Calculated properties

Task: estimate the r²SCAN+rVV10 result for monoclinic F6PtSn in C2/m, No. 12.
Answer: constant-volume specific heat capacity at 298 K 0.383 J g⁻¹ K⁻¹

Task: estimate the r²SCAN result for Ag2MgF8 in P21/c.
Answer: constant-volume specific heat capacity at 298 K 0.580 J g⁻¹ K⁻¹

Task: estimate the r²SCAN+U result for tetragonal MgNiO2 in P4/mmm, No. 123.
Answer: constant-volume specific heat capacity at 298 K 0.666 J g⁻¹ K⁻¹

Q: What does r²SCAN+U give for Sr2Ni(BO3)2 in C2/m?
A: The constant-volume specific heat capacity at 298 K is 0.535 J g⁻¹ K⁻¹.

Task: estimate the r²SCAN result for trigonal Ba2CaO3 in P-3m1, No. 164.
Answer: constant-volume specific heat capacity at 298 K 0.379 J g⁻¹ K⁻¹

Q: What does r²SCAN give for SrCa4P8 in C2/m?
A: The constant-volume specific heat capacity at 298 K is 0.582 J g⁻¹ K⁻¹.

Q: What does r²SCAN+U give for double perovskite bismuth iron chromium oxide?
A: The constant-volume specific heat capacity at 298 K is 0.325 J g⁻¹ K⁻¹.

Task: estimate the r²SCAN result for tetragonal CuGdOSe in P4/nmm, No. 129.
Answer: constant-volume specific heat capacity at 298 K 0.286 J g⁻¹ K⁻¹

Task: estimate the r²SCAN result for orthorhombic S3SnSr in Pnma, No. 62.
Answer: constant-volume specific heat capacity at 298 K 0.382 J g⁻¹ K⁻¹

Task: estimate the r²SCAN result for monoclinic Al4Ba6O15Sc2 in P2/c, No. 13.
Answer: constant-volume specific heat capacity at 298 K 0.418 J g⁻¹ K⁻¹

Task: estimate the r²SCAN result for ScGaAl2S6 in C2/c.
Answer: constant-volume specific heat capacity at 298 K 0.602 J g⁻¹ K⁻¹

Q: What does r²SCAN give for trigonal O14Tl3V5 in P31m, No. 157?
A: The constant-volume specific heat capacity at 298 K is 0.382 J g⁻¹ K⁻¹.